ZrMnZn4 (space group F-43m, No. 216)
functional: GGA-PBEsol
magnetic moment per atom: 0.17 μB per atom

Y3AsTe2 (space group P-3m1, No. 164), biaxially strained by +0.75% in the (0001) plane
functional: PET-OMat-S (machine-learned potential)
remark: without LO-TO splitting
top zone-centre optical mode: 198 cm⁻¹

CoPdNi2 (space group R3m, No. 160), biaxially strained by +1.2% in the (0001) plane
functional: r2SCAN meta-GGA
remark: without LO-TO splitting
top zone-centre optical mode: 294 cm⁻¹

α-titanium (space group P6_3/mmc, No. 194), biaxially strained by +2.4% in the (10-10) plane
functional: EAM (force field)
lowest zone-center optical phonon frequency (negative if imaginary): 129.1 cm⁻¹

LuInSe2 (space group Cm, No. 8)
functional: BEEF-vdW
hole effective mass (harmonic mean over directions): 0.250 mₑ

Ni3AgN (space group Pm-3m, No. 221)
functional: r2SCAN meta-GGA
lowest zone-center optical phonon frequency (negative if imaginary): 150.1 cm⁻¹

TiNb2C2 (space group R-3m, No. 166)
functional: HSE03
calculated energy gap: 0.00 eV

MgCd2S2Se (space group I-4m2, No. 119)
functional: AM05
calculated E_g^dir: 1.369 eV

cubic perovskite strontium ferrate(IV), uniaxial strain ε = +3% along [001]
functional: WC
DOS near E_F (about ±0.2 eV): 0.228 states/eV per atom
spin polarisation near the Fermi level: -28.38 %
largest local spin magnetic moment μ_spin: 2.783 Bohr magnetons
measured: unstrained SrFeO3 (cubic perovskite, Pm-3m): ordered moment 2.7 μB (for Fe, 77 K, stoichiometric, helical order)

ordered Ga0.6Al0.4As0.8Sb0.2 (space group Imm2, No. 44)
functional: M06-SX
calculated energy gap: 1.41 eV

LaCuP (space group P6_3/mmc, No. 194)
functional: HSE06 hybrid DFT
calculated energy gap: 0.00 eV

TiSi2C3 (space group P6_3mc, No. 186)
functional: r2SCAN meta-GGA
atomic volume: 11.2 Å3/atom